{"formula": "wurtzite AlN", "sg": "P63mc", "case": "Na on Al's site, charge +2, spin 1, about C3v symmetry, nucleus: Al with 4 N at 1.89 Å, 6.08 Å from the atom with the most spin", "xc": "PBEsol on HSE06 geometries", "remark": "the ground state is unsure; may be spin-contaminated; the isotropic part lacks core polarization", "isotropic hyperfine parameter a for ²⁷Al [MHz]": -4.21, "²⁷Al anisotropic hyperfine constant b (A∥ = a + 2b) [MHz]": -0.12}
{"formula": "theta-alumina", "sg": "No. 12", "case": "V_O-Mg_Al pair, charge 0, spin 1/2, on the O site with 3 Al at a mean 1.83 Å and the Al site with 6 O at a mean 1.93 Å, about C1 symmetry, nucleus: Al with 5 O at 1.85 to 1.91 Å, 3.45 Å from the atom with the most spin", "xc": "PBEsol on HSE06 geometries", "remark": "this charge is never the stable one; the isotropic part lacks core polarization", "isotropic hyperfine parameter a for ²⁷Al [MHz]": 55.4, "²⁷Al anisotropic hyperfine constant b (A∥ = a + 2b) [MHz]": 6.10}